Simulation summary

Formula, System, Theory, Remark, Barrier to hop into a neighbouring W vacancy [eV]
Bi-for-W substitution in amorphous W₅₀Si₂₀N₃₀, mean over sites, r²SCAN, not checked against measurements; a learned potential made the glass; other atoms move most in some hops; only 1 site gave a value; sites were chosen for an easy hop of the host's atom, 1.31
Hf-for-W substitution in amorphous W₃₆Si₁₄N₅₀, mean over sites, r²SCAN, not checked against measurements; a learned potential made the glass; sites were chosen for an easy hop of the host's atom, 1.36